First-principles data

With r²SCAN, we obtain for sodium chromium selenide (NaCr5Se8) [C2/m] an electrons per atom (filled shells, Cr 3d) of 4.7, a band centre from the valence band top (filled shells, Cr 3d) of -2.40 eV, an electrons per atom (filled shells, Se 4p) of 4.6 and a band centre from the valence band top (filled shells, Se 4p) of -3.09 eV.